Computed values

We ran RPBE-D3(0) on r2SCAN+rVV10 geometries on one H2 molecule on free-standing monolayer 1H-MoS2 with two neighbouring S vacancies in the upper face (chemisorbed, molecule dissociated) (remark: one such state, which may not be the lowest) and found that its total spin moment M_s is 2 Bohr magnetons.

When a C atom (bonded to 1 C at 1.56 Å and 3 Si at 1.92 to 1.95 Å; 1.7 Å from the defect's centre; 2.4 Å into the 4H-SiC from the interface) at a Si vacancy (charge +1; spin moment 1 μB; 3.8 Å into the 4H-SiC from the interface) in a stack of SiO2 on 4H-SiC(11-20) is calculated with PBEsol ΔSCF on HSE06 geometries (remark: atoms' shifts narrowly missed their lab check; one small model of the interface; atoms move off their sites), the C 1s chemical shift due to initial-state effects, relative to the same atom in the defect-free system is 1.11 eV and the C 1s ΔBE, final-state part (with defect minus without, same atom) is -0.11 eV.

When the reaction OMe* → O* + CH3* (ligand's decomposition on a metal; following MeOH → OMe* + H) on bare Al(111) facet (A = 1.10 nm² per surface cell) is calculated with rev-vdW-DF2//r2SCAN+rVV10 (remark: not checked against measurements), the energy change of the reaction is -1.76 eV.

We ran LAK on r2SCAN geometries on a Zn atom (bonded to 4 O at 1.90 to 2.00 Å) in amorphous 1:1:4 indium-gallium-zinc oxide (quenched structure 5, no defects) (remark: such values missed their lab check; a learned potential made the glass; the sign means little, as η is near 1) and found that its zinc-67 quadrupolar coupling C_Q is -17.3 MHz.

When the band of the antisymmetric Ru-C stretch of CH2 bonded to C and Ru (2 modes per cell) at the reacting site after the step Ru(dmbd)(CO)3 → Ru(dmbd)(CO)2* + CO* (dmbd = 2,3-dimethylbutadiene) on Mo(110) with no preadsorbed species (in-plane cell area of 1.1 nm²) is calculated with rev-vdW-DF2 (remark: not checked against measurements; the product may have lower forms), the out-of-plane IR intensity per cell is 0.5 km/mol.

When an O atom (neighbours Ga at 1.94 Å (which has 3 O), Zn at 2.01 Å (4 O), Ga at 2.03 Å (4 O), Ga at 2.05 Å (5 O); 2.3 Å from the defect) at an O vacancy (charge 0; the missing O was bonded to 3 Ga; nearest metals Ga at 1.5 Å, Ga at 1.6 Å, Ga at 2.1 Å, Ga at 3.6 Å and Ga at 3.7 Å) in amorphous Ga-Zn oxide (Ga:Zn = 5:1) is calculated with HSE06 ΔSCF on r2SCAN geometries (remark: not checked against measurements; a learned potential made the glass), the O 1s core-level binding energy shift relative to the O average in the defect-free film is -0.07 eV.

When Co migration by the interstitial mechanism in RhSi [Pnma] (axes b < a < c) is calculated with PBEsol on r2SCAN geometries (remark: not checked against measurements), the E_m along [010] is 1.88 eV, the barrier to migration parallel to the (100) plane is 2.75 eV, the migration barrier in all three dimensions is 2.75 eV and the solution energy at the highest saddle point, relative to bulk Co is 3.50 eV.

We ran HSE06 on germanium at the cadmium position in cubic CdTe and found that its ZPL of the conduction-band-to-defect transition (initial charge state +1) is 0.82 eV, its lattice relaxation energy for electron capture by the +1 charge state is 0.31 eV, its average phonon energy for electron capture in charge state +1 is 16 meV, its lower-bound Huang-Rhys factor for capture of an electron by the defect with charge +1 is 19.5, its classical electron capture barrier ΔE_b (initial charge +1) is 0.21 eV and its free-to-bound emission peak (radiative electron capture, initial q = +1) is 0.51 eV.

When a Ga atom (bonded to 4 O at 1.82 to 1.88 Å) (the 2nd highest in coupling of 3 such) in amorphous Ga-Zn oxide (Ga:Zn = 1:1) (defect-free, quenched sample 4) is calculated with LAK on r2SCAN geometries (remark: such values missed their lab check; a learned potential made the glass), the ⁷¹Ga quadrupole coupling constant (C_Q) is 11.0 MHz.

When an O atom (bonded to 1 In, 2 Ga and 1 Zn; to 2 Ga and 1 Zn without the defect; 3.31 Å from the defect) at an O vacancy (charge 0; the missing O was bonded to 2 Ga and 1 Zn; nearest metals Ga at 1.7 Å, Ga at 1.7 Å, Zn at 2.8 Å, Ga at 3.2 Å and Ga at 3.3 Å) in amorphous 1:3:2 indium-gallium-zinc oxide is calculated with r²SCAN (remark: such values missed their lab check; a learned potential made the glass), the ¹⁷O quadrupole coupling constant (C_Q) is -3.15 MHz and the η_Q is 0.66.

We ran r2SCAN ΔSCF on r2SCAN+rVV10 geometries on a C atom (in C6H15O3Ti; bonded to H, O and 2 C; one of 2 alike) of the adsorbed product of the step O-Ti(OiPr)3* + H2O → O-Ti(OH)(OiPr)2* + iPrOH (earlier: Ti(OiPr)4 binds at O-H and loses OiPr as iPrOH) on hydroxylated m-HfO2(-111) with terminal and bridging OH coverages of 2.3 and 2.3 nm⁻² (surface coverage 0.76 nm⁻²) (remark: its lab check passed, but had no case like this; the product may have lower forms) and found that its C 1s core ionization energy (relative to the vacuum level of the surface with no adsorbate, calibrated using one experimental peak) is 291.31 eV.

When the reaction CH3OH* → CH2OH* + H* on Ir(111) precovered with 2.9 CH2CHCH2 per nm² (1.03 nm² cell) is calculated with RPBE//rev-vdW-DF2 (remark: the reactant is unbound in this method, so this means little), the activation energy from the adsorbed reactant is 1.28 eV.

When wurtzite Al0.75Sc0.25N with Si on 6.25% of the cation sites and compensating vacancies on 2.08% of the cation sites ((0001) film at -1% biaxial strain, one quasi-random Al32Sc12Si3N48 cell, uniform polarization reversal through the layered hexagonal structure) is calculated with r²SCAN (remark: the same calculation in r2SCAN+rVV10 missed its lab check; real films switch at far lower fields), the intrinsic coercive field from the maximum slope of the switching path, forward is 30.7 MV/cm and the E_c,int from the path's maximum slope, backward direction is 32.5 MV/cm.

We ran r2SCAN+rVV10 on the band of the bend of CH bonded to two C and Ru (mixed with the C-C stretch of CH bonded to two C and Ru; the 4th highest in wavenumber of 6 such; 2 modes per cell) at the reacting site before the step O-Ru(C5H5)(CO)2* + H2O → O-Ru(OH)(CO)2* + CpH (earlier: RuCpEt(CO)2 binds at O-H and loses Et as C2H6) on alpha-cristobalite SiO2 (101) surface carrying 4.9 × 10¹⁴ single silanols/cm² (in-plane cell area of 1.6 nm²) (remark: such values missed their lab check in r2SCAN+rVV10) and found that its mean harmonic wavenumber weighted by IR intensity is 1029 cm^-1 and its harmonic vibrational frequency upon H-to-D isotopic substitution is 787 cm^-1.

When H3PO4-induced scission of the Si–O linkage of Si(OH)3-OH in the aqueous phase (2 additional explicit water molecules, 1 M etchant, associative mechanism) is calculated with r2SCAN-D4/SMD//B3LYP-D4 (remark: this method missed its lab check), the Gibbs energy change ΔG for forming the prereaction complex from the separated reactants at 25 °C is 7.1 kJ/mol, the free energy of the Si–O bond-forming transition state TS1 relative to the isolated reactants at 25 °C is 40.0 kJ/mol, the G_rel of the 1st intermediate (adduct, T = 25 °C, referenced to separated reactants) is 35.7 kJ/mol, the G(TS2) − G(separated reactants) for H transfer at 25 °C is 44.7 kJ/mol, the Gibbs free energy of the second intermediate (adduct) relative to the separated reactants at 25 °C is 39.0 kJ/mol and the Gibbs free energy of TS3 (Si-O bond cleavage) relative to the separated reactants at 25 °C is 40.9 kJ/mol.

We ran PW6B95-D3(BJ)//ωB97X-D3(BJ) on the gas-phase formation of Ru(CH3O)2F3 and HF from Ru(CH3O)F4 and CH3OH by protonolysis (remark: the same calculation in ωB97M-V missed its lab check on activation energies; spin-contaminated) and found that its 298 K activation enthalpy for the doublet channel measured from the separated-reactant asymptote is -22.9 kJ/mol.